DFT results

Q: What does r²SCAN give for La8IrAg2 (space group C2/m)?
A: The ε2 at 0.5 eV excluding the intraband (Drude) term is 84, the ε2 at 0.75 eV excluding the intraband (Drude) term is 64, the ε2 at 1 eV excluding the intraband (Drude) term is 49, the ε2 at 1.25 eV excluding the intraband (Drude) term is 42, the ε2 at 1.5 eV excluding the intraband (Drude) term is 36 and the ε2 at 2 eV excluding the intraband (Drude) term is 21.

Q: What does r²SCAN give for Si5Sr4Zn3 (space group P-6m2)?
A: The ε2 at 3 eV excluding the intraband (Drude) term is 13 and the ε2 at 5 eV excluding the intraband (Drude) term is 6.6.

Q: What does r²SCAN give for GeScY (space group P-62m)?
A: The ε2 at 0.5 eV excluding the intraband (Drude) term is 18, the ε2 at 0.75 eV excluding the intraband (Drude) term is 15, the ε2 at 1 eV excluding the intraband (Drude) term is 14, the ε2 at 1.25 eV excluding the intraband (Drude) term is 13, the ε2 at 1.5 eV excluding the intraband (Drude) term is 15 and the ε2 at 2 eV excluding the intraband (Drude) term is 16.

Task: estimate the r²SCAN result for Al2Cu4Pa (space group I4/mmm).
Answer: ε2 at 3 eV excluding the intraband (Drude) term 15 and ε2 at 5 eV excluding the intraband (Drude) term 10

Task: estimate the r²SCAN result for LaAgGa5 (space group P4/mmm).
Answer: ε2 at 0.5 eV excluding the intraband (Drude) term 109, ε2 at 0.75 eV excluding the intraband (Drude) term 70, ε2 at 1 eV excluding the intraband (Drude) term 40, ε2 at 1.25 eV excluding the intraband (Drude) term 30, ε2 at 1.5 eV excluding the intraband (Drude) term 33 and ε2 at 2 eV excluding the intraband (Drude) term 26

Q: What does r²SCAN give for GeIr2Y2 (space group C2/c)?
A: The ε2 at 0.5 eV excluding the intraband (Drude) term is 61, the ε2 at 0.75 eV excluding the intraband (Drude) term is 42, the ε2 at 1 eV excluding the intraband (Drude) term is 32, the ε2 at 1.25 eV excluding the intraband (Drude) term is 25, the ε2 at 1.5 eV excluding the intraband (Drude) term is 21 and the ε2 at 2 eV excluding the intraband (Drude) term is 15.

Task: estimate the r²SCAN result for CrRhV (space group P4/nmm).
Answer: ε2 at 3 eV excluding the intraband (Drude) term 28 and ε2 at 5 eV excluding the intraband (Drude) term 11

Q: What does r²SCAN give for TiNi2Pd3 (space group Cmmm)?
A: The ε2 at 3 eV excluding the intraband (Drude) term is 17 and the ε2 at 5 eV excluding the intraband (Drude) term is 6.4.